First-principles data

| Compound | Theory | Tuned percentage of short-range HF exchange [%] | Second central moment of the Wannier function used in the tuning procedure [Å²] |
|---|---|---|---|
| wurtzite-derived CdGeN₂ | an optimally tuned hybrid (PBE-based) | 19.7 | 1.60 |
| chalcopyrite ZnSiAs₂ | an optimally tuned hybrid (PBE-based) | 26.4 | 3.19 |